compound; case; method; remark; reacting Si-Cl distance at the transition state [Å]; reacting Mo-O distance at the transition state [Å]; reacting Si-O distance at the transition state [Å]; reacting Mo-Cl distance at the transition state [Å]
amorphous SiO2 with 4.1 OH per 100 Å² of surface; "reaction O-[C3H9Si]* + MoO2Cl2 → O-MoO2Cl* + [C3H9Si]Cl at a full inhibitor layer of (dimethylamino)trimethylsilane (bound by SiMe3(NMe2) + H* → SiC3H9* + C2H7N; 2.8 per nm²), less one molecule per cell,, slab cell with a surface area of 1.45 nm²"; r2SCAN+rVV10; "one patch of a glass that a learned potential made; the slab has a lower form"; 2.52; 2.10; 2.14; 2.47